crystal; space group; case; measured; theory; remark; result
ScBN₂(001) surface; C2/m; 14.6 Å film; -; DFT (PBEsol); -; density of states N(E) averaged over approximately E_F ± 0.2 eV 0.138 states/eV per atom
CdTe(110) surface; -; 11.7 Å film; -; LAK; doubtful: it includes the strain energy of another functional's geometry; specific surface energy 0.30 J/m^2
GaAl₃Sb₄; R3m; Pb(Ga), 1 in 4; -; DFT-LDA; doubtful: it includes the strain energy of another functional's geometry; energy of substitution 1.21 eV
MnTiSe₃; R3m; 2D sheet, 2 layers; -; rev-vdW-DF2; not the ground state; "density of states N(E) averaged over approximately E_F ± 0.2 eV 0.656 states/eV per atom; spin polarization ratio near the Fermi energy 49.10 %; highest spin magnetic moment among all atomic sites 3.891 μB"
FeCoSi₄; R3̄m; Ga(Fe), 1 in 4; -; DFT (PBE); doubtful; energy of substitution 1.45 eV
WMoSi₄(100) surface; C2/m; 3.9 Å film; -; DFT (PBEsol); -; "mean distance to the closest neighbouring atom 2.491 Å; separation of the film's two opposite outermost atomic planes 2.452 Å; closest atom–atom distance 2.451 Å"
MnP-type NiGe(010) surface; -; 6.9 Å film; -; DFT (PBEsol); -; specific surface energy 1.73 J/m^2
Ge₅Si₉; Cm; V(Ge)⁰ (site 3 of 5), 42-atom cell, Si-rich; -; PET-OMat-S (machine-learned potential); -; energy of formation 2.22 eV
Ni₄AuCuSn₂; R3̄m; Cu(Au)⁰, 32-atom cell; -; DFT (PBEsol); -; density of states N(E) averaged over approximately E_F ± 0.4 eV 0.520 states/eV per atom
InGaN₂; P3m1; V(Ga)⁰ (site 1 of 2), 32-atom cell; -; DFT (PBEsol); -; "mean outward displacement of first-shell atoms from the defect site 0.248 Å; maximum change in position of a host atom 0.264 Å"
AlSb; -; -; band gap 1.65 eV (300 K); HSE06@PBE; -; theoretical energy band gap 1.81 eV
Zn6Te2SSe3; C2; -; -; PET-OMAD-S+D3(BJ) (machine-learned potential); -; cell volume per atom 22.8 Å³/atom